## TiMo5PtAl (Pmm2, orthorhombic)
GGA-PBEsol results
remark: doubtful: the average over energy may be far from the value at the Fermi level itself, and can even change the other way
DOS within ~0.4 eV of EF: 0.947 states/eV per atom

## Y8Ge3PS4 (R-3m, rhombohedral), v_S (q = 0) (site 1 of 2), simulation box of 32 atoms
r²SCAN results
DOS within ~0.4 eV of EF: 0.248 states/eV per atom

## ordered CuS0.5Te0.5 (P4mm, tetragonal)
PBEsol+D3(BJ) results
DOS within ~0.4 eV of EF: 0.600 states/eV per atom

## MoIr3 (P6_3/mmc, hexagonal)
TM results
DOS within ~0.4 eV of EF: 0.635 states/eV per atom

## LaCu7O12 (Im-3, cubic)
BEEF-vdW results
DOS within ~0.4 eV of EF: 0.458 states/eV per atom

## Ag4Cu5 (P3m1, trigonal), Au_Ag (site 3 of 4), 3.57% Au-doped
GGA-PBEsol results
DOS within ~0.4 eV of EF: 0.293 states/eV per atom

## ZrPtSi2 (Cmcm)
r²SCAN results
DOS within ~0.4 eV of EF: 0.231 states/eV per atom

## Y2Pd4GaGe3 (C222, orthorhombic)
BEEF-vdW results
DOS within ~0.4 eV of EF: 0.510 states/eV per atom

## AgAl (C2/m, monoclinic), v_Al (q = 0) (next to 4 Ag and 8 Al), simulation box of 24 atoms
GGA-PBEsol results
DOS within ~0.4 eV of EF: 0.306 states/eV per atom

## Ba2CuO3 (Immm, orthorhombic), Bi_Cu, 1-in-5 replacement
HSE results
remark: doubtful: the average over energy may be far from the value at the Fermi level itself, and can even change the other way
DOS within ~0.4 eV of EF: 0.095 states/eV per atom

## TiNbCN (C2/m), Sn substituting for Ti (next to 5 C and 1 N), 1 in 12
HSE results
DOS within ~0.4 eV of EF: 0.275 states/eV per atom

## ZrTa5Mo6 (C2/m, monoclinic)
r²SCAN+SOC results
DOS within ~0.4 eV of EF: 0.900 states/eV per atom